compound, symmetry, case, method, result
chalcopyrite cadmium silicon diarsenide, -, +3% shear deformation between [110] and [001], MACE-MPA-0 (machine-learned potential), strain energy per atom 2.286 meV atom⁻¹; τ 0.982 GPa
ordered ZnS0.6Te0.4, C2, -3% uniaxial deformation along [010], Stillinger-Weber (force field), "strain energy per atom 4.610 meV atom⁻¹; uniaxial stress (+ tensile, − compressive) -2.061 GPa"
Heusler SnFe2Ti, -, +5.4% shear deformation between [001] and [110], MACE-MPA-0 (machine-learned potential), strain energy per atom 13.24 meV atom⁻¹; τ 5.727 GPa
ordered Mg0.5Hg0.5SnP2, I-4, -0.8% uniaxial deformation along [001], PBEsol, "strain energy per atom 0.236 meV atom⁻¹; uniaxial stress (+ tensile, − compressive) -0.376 GPa"
Cu2SiS3, Cmc21, -2% uniaxial strain along [100], SevenNet-l3i5 (machine-learned potential), "strain energy per atom 1.786 meV atom⁻¹; uniaxial stress (+ tensile, − compressive) -1.590 GPa"
rock-salt scandium(III) nitride, Fm-3m, +4.5% uniaxial deformation along [111], r²SCAN, "strain energy per atom 30.00 meV atom⁻¹; uniaxial stress (+ tensile, − compressive) 18.86 GPa"
cadmium(II) selenide, R3m, "-3% strain along [1-100], no Poisson relaxation", PBEsol, "strain energy per atom 5.885 meV atom⁻¹; uniaxial stress (+ tensile, − compressive) -2.248 GPa"
Ga4N3As, P3m1, +3% (10-10) biaxial strain, SevenNet-l3i5 (machine-learned potential), strain energy per atom 11.52 meV atom⁻¹; average of the two in-plane principal stresses (tension taken as positive) 4.262 GPa